* SrZnInCd2 intermetallic (C2): hybrid DFT (HSE06) computed band-gap energy 0.00 eV
* zinc nitride ZnN6 (P21/c), +0.75% uniaxial strain along [010]: r2SCAN+D3(BJ) volume 13.5 Å³/atom
* In4S4TeSe (Imm2): DFT (PBEsol) G_VRH 10.68 GPa, E_Hill 26.50 GPa, polycrystalline Poisson's ratio ν (Hill average) 0.240, isotropic aggregate V_P 2.701 km/s, transverse elastic wave velocity in the polycrystal 1.580 km/s
* cerium lithium germanide CeLiGe (P63/mmc): rev-vdW-DF2 near-Fermi-level density of states (DOS, window half-width ≈ 0.2 eV) 2.283 states/eV per atom, degree of spin polarisation around E_F 84.04 %, largest local magnetic moment (spin contribution) 0.724 μB
* sodium lithium calcium phosphide Na2Li2CaP2 (R-3m): DFT (PBEsol) elastic modulus C33 50.83 GPa, elastic modulus C44 28.79 GPa, polycrystalline Poisson's ratio ν (Hill average) 0.196, isotropic aggregate V_P 6.190 km/s, transverse elastic wave velocity in the polycrystal 3.805 km/s, Debye temperature derived from elastic moduli 467.3 K
* Sr5Se4Te (Immm): GW (G₀W₀@HSE06) computed band-gap energy 3.38 eV
* Zr8LiPdAg2 intermetallic (I4/mmm), +4.5% shear strain between [100] and [001]: DFT (r2SCAN) avg. NN distance r_NN 2.901 Å, minimum first-shell distance around Zr 2.849 Å, longest center-to-vertex distance in the Zr coordination polyhedron 3.259 Å
* titanium tantalum vanadium nitride TiTa2V3N6 (P3m1): hybrid DFT (HSE06) computed band-gap energy 0.00 eV
* In5P3AsSb (Cm): PET-MAD-S 1.6 (machine-learned potential) volume 27.9 Å³/atom
* Cu2SiO4 (I-42d): MACE-MPA-0 (machine-learned potential) volume 11.6 Å³/atom
* HfMoWO8 (P3m1): r2SCAN+D3(BJ) (remark: doubtful: the cell and its end members may not have kept one structure) excess enthalpy over a mechanical mixture of P-3m1 HfW2O8 and P-3m1 HfMo2O8 0.257 meV atom⁻¹
* A15 Ta3Au, -0.5% biaxial strain in the (001) plane: MACE-MPA-0 (machine-learned potential) wavenumber of the lowest-lying optical phonon at the Brillouin zone centre (negative if imaginary) 52.76 1/cm
* silver bismuth selenide Ag3BiSe4 (C2/m): DFT (PBEsol) near-Fermi-level density of states (DOS, window half-width ≈ 0.2 eV) 0.385 states/eV per atom
* InB3N4 (P-4m2): GFN1-xTB (tight binding) (remark: without LO-TO splitting) ω_max(Γ) 957 1/cm
* sodium lithium oxide NaLi2O9 (Imm2): MACE-MPA-0 (machine-learned potential) (remark: doubtful: it relaxed to a cell whose proportions differ from the given one's by over 8%) wavenumber of the lowest-lying optical phonon at the Brillouin zone centre (negative if imaginary) 51.62 1/cm
* yttrium silver gallium silicide Y2Ag4Ga3Si (Amm2): MACE-MPA-0 (machine-learned potential) ΔE_f -0.39 eV/atom
* Sc3AlN4 (Cmmm): hybrid DFT (HSE06) computed direct gap E_g,dir 1.329 eV
* RuRhPt4Al6 (I4/mmm): DFT (PBEsol) volume 14.0 Å³/atom
* potassium niobium oxide KNbO3 (Amm2), +1.12% shear strain between [001] and [100]: hybrid DFT (HSE06) computed direct gap E_g,dir 4.457 eV
* Si2O3 (P21/c): LAK (remark: doubtful: it includes the strain energy of another functional's geometry) ΔE_f -2.14 eV/atom
* SiSbSe3 (R-3): DD-r2SCANH computed band-gap energy 1.11 eV
* Ga4AlAs3N2 (C2): AK13 (remark: doubtful) average ε_∞ 8.838, polarization-averaged long-wavelength refractive index 2.973
* Na2CaGeCl6 (R3): DFT (PBEsol) K_0 29 GPa
* VTi2W3 intermetallic (P4/mmm): rev-vdW-DF2 computed band-gap energy 0.00 eV